First-principles data

Crystal  Symmetry  Theory  Bulk modulus B [GPa]
PdNiSe2  Pnnm, No. 58  MACE-MPA-0 (machine-learned potential)  93
TiBeCdSe4  I-4, No. 82  PET-MAD-S 1.6 (machine-learned potential)  34